- La4GeAsTe2 in R-3m: r²SCAN second-largest principal plasma energy ħω_p as a fraction of the largest 1, planar-surface αs 67 %, T_vis (daylight, 10 nm thick film) 47 %, −ε′/ε″ (633 nm) 0.00, optical reflectivity at a wavelength of 633 nm 28 %, absolute reflectance anisotropy between polarizations at 633 nm 2 points